Computed values

Calculations on gaseous CH3CHF2 (name: 1,1-difluoroethane) with B2GP-PLYP-D3(BJ)//ωB97X-D3(BJ) yield a vertical ionization energy of 12.61 eV and an adiabatic ionization energy of 11.60 eV.

Calculations on the reaction MoH(Cp)* → MoH* + (Cp)* on Mo(321) with rev-vdW-DF2 (remark: this method puts whole depositions too far uphill) yield a reaction energy (each species adsorbed separately) of -0.14 eV.

With rev-vdW-DF2, we obtain for HI(ads) on clean Cu(111) (molecular adsorption, coverage 1.14 nm⁻²) (remark: at best metastable, as a reacted form is lower in r2SCAN+rVV10) a shortest bond from adsorbate I to surface Cu of 2.79 Å.

With hybrid DFT (HSE06), we obtain for W (remark: not checked against measurements) a product ρλ of resistivity and mean free path (constant mean free path) of 9.95 ×10⁻¹⁶ Ω m².